{"compound": "the reaction TaF5* + AlH3* → AlH3F* + TaF4* on Al-terminated Al3Ta(110)", "method": "harmonic transition-state theory on optB88-vdW//rev-vdW-DF2", "remark": "the same calculation in rev-vdW-DF2 missed its lab check on barriers", "log10(k_f/s⁻¹) at 200 °C, per site at unit coverages": 9.2, "log10(k_f/s⁻¹) at 300 °C, per site at unit coverages": 9.9, "log10(k_f/s⁻¹) at 400 °C, per site at unit coverages": 10.4, "log10 of the reverse rate constant in s⁻¹ at 300 °C, per site at unit coverages": 8.3}
{"compound": "the reaction CH3NC(CH3)(O)NCH3* → Me-amd* + O* on Ru(0001)", "system": "Me-amd: N,N'-dimethylacetamidinate", "method": "harmonic transition-state theory on RPBE//rev-vdW-DF2", "log₁₀ of the forward rate constant k_f (s⁻¹) at 200 °C": 9.5, "log₁₀ of the forward rate constant k_f (s⁻¹) at 300 °C": 10.2, "log₁₀ of the forward rate constant k_f (s⁻¹) at 400 °C": 10.7, "log10 of the reverse rate constant in s⁻¹ at 300 °C, per site at unit coverages": -3.3}